First-principles data

- an extra C atom in amorphous TaN, mean over cells, without zero-point energy: RPBE on rescaled r2SCAN geometries (remark: not checked against measurements; a most stable site has a host atom moved to another place, and a lower one may have been missed; an unconverged hop may be higher; leaves out a cell with no converged saddle; for H in metallic glasses such barriers are mostly above the measured ones; a learned potential made the glass) activation energy for diffusion Q_d 3.98 eV